| compound | symmetry | functional | result |
|---|---|---|---|
| HfCu$_6$Si$_2$ | P4/mmm | r2SCANh | atomic volume 12.9 Å^3/atom |
| (131)-oriented Nb$_2$RuIr$_3$ surface | Cmmm | r2SCAN meta-GGA | E$_{surf}$ 2.66 J m⁻² |